Simulation summary

When a (100)-oriented InAlO3 surface (#62) (7.9 Å thick layer) is calculated with TASK, the ionization potential is 6.75 eV. We ran PBEsol on the (100) surface of InMnF3 (Ama2) (8.1 Å film) (remark: not the ground state) and found that its largest spin moment on one atom is 4.186 μB. When a (11-20)-oriented Co2NiCu surface (#156) (4.9 Å thick layer) is calculated with HSE06, the density of states within about 0.2 eV of the Fermi level is 0.306 states/eV per atom, the spin polarisation near the Fermi level is -11.85 % and the largest spin moment on one atom is 2.099 μB. When a (11-20)-oriented manganese selenide surface (#194) (9.4 Å thick layer) is calculated with r²SCAN (remark: not the ground state), the work function is 4.65 eV. When the (11-20) surface of Zr3C2 (R-3m) (9.9 Å film) is calculated with HSE06, the work function is 2.97 eV. We ran TM on La2RuPd (Fm-3m) and found that its density of states within about 0.4 eV of the Fermi level is 0.605 states/eV per atom. We ran HSE06 on a (110) slab of Au8Ag (slab thickness ca. 12 Å, Miller indices {100} in the underlying cubic lattice, Pd substitution at the outermost Au positions) and found that its calculated band gap is 0.00 eV. We ran vdW-DF3-opt1 on a (100)-oriented Ba4AsBr5 surface (#71) (9.7 Å thick layer) and found that its electron affinity is 2.36 eV. When a nanosheet of arsenic triselenide is calculated with r2SCAN+D3(BJ)-ATM, the ionization potential is 5.46 eV. We ran HSE12 on a (110)-oriented LaCoPdP2 surface (#129) (6.2 Å thick layer) (remark: doubtful: it includes the strain energy of another functional's geometry) and found that its surface energy is 1.40 J/m². We ran vdW-DF-cx on a (11-20)-oriented La2SbSe surface (#166) (6.6 Å thick layer) and found that its density of states within about 0.2 eV of the Fermi level is 0.457 states/eV per atom. When a (001)-oriented CaLa2Zn surface (#71) (18.4 Å thick layer) is calculated with HSEsol+SOC, the work function is 2.54 eV. When a Ta atom occupying a Nb lattice site (Ta_Nb) (site 2 of 3) in Nb5Ir7 (#25) (with 20% tantalum) is calculated with TM, the density of states within about 0.4 eV of the Fermi level is 0.789 states/eV per atom. We ran r2SCAN+rVV10 on a neutral Se monovacancy (V_Se) (site 2 of 5) in W3MoSe5Te3 (#1) (supercell of 24 atoms) and found that its calculated widest gap near the Fermi level is 0.508 eV and its calculated gap between filled and empty levels is 0.508 eV. When a Ga atom occupying a Si lattice site (Ga_Si) (next to 6 Hf and 2 Si) in ZrSi2-type hafnium disilicide (with 12.5% gallium) is calculated with r²SCAN, the density of states within about 0.4 eV of the Fermi level is 0.164 states/eV per atom. We ran r2SCAN+SOC on the (001) surface of Mg2IrZn2 (C2/c) (6.6 Å film) (remark: doubtful) and found that its density of states within about 0.2 eV of the Fermi level is 0.277 states/eV per atom. We ran r2SCAN-L on a Ga atom occupying a Si lattice site (Ga_Si) in HfSn2SiO8 (#119) (1 out of 4) and found that its calculated widest gap near the Fermi level is 2.598 eV and its calculated gap between filled and empty levels is 0.000 eV. When neutral interstitial Cu (Cu_i) in La5YSb6 (#12) (supercell of 36 atoms) is calculated with r2SCAN+SOC, the density of states within about 0.4 eV of the Fermi level is 0.149 states/eV per atom. We ran HSEsol on Cu2CdGeSSe3 (#8) and found that its calculated band gap is 0.99 eV. When a neutral Zn antisite on the Cu site (Zn_Cu) (next to 10 Cu and 2 Zn) in Cu7Zn (#225) (supercell of 32 atoms) is calculated with r²SCAN, the mean outward shift of the defect site's first shell of neighbours is 0.015 Å and the largest shift of a host atom is 0.041 Å. We ran r²SCAN on the (110) surface of Ir2PdGa3 (P4/mmm) (4.1 Å film) and found that its mean distance to the nearest neighbour is 2.600 Å, its distance between the film's outermost nuclei is 2.482 Å and its shortest distance between two atoms is 2.570 Å. We ran r²SCAN on a neutral Fe antisite on the Pt site (Fe_Pt) in Fe3Pt (#223) (supercell size: 32 atoms, chemical potential limit: Fe-rich) and found that its formation energy is 0.09 eV. We ran r2SCAN+SOC on a La atom occupying a Ba lattice site (La_Ba) in cubic double perovskite Ba2CaReO6 (1 out of 8) and found that its density of states within about 0.4 eV of the Fermi level is 0.460 states/eV per atom. When a (0001)-oriented Ru2Co surface (#164) (6.3 Å thick layer) is calculated with PBEsol+SOC, the net magnetic moment is 0.24 μB per atom.